First-principles data

With DFT-PBEsol, we obtain for Al4FeMn [#123] (partner: MgO(001)) a PBEsol work of adhesion Wad with MgO(001) of 1.77 J/m^2 and a Wad/W_coh with MgO(001) (PBEsol) of 0.61.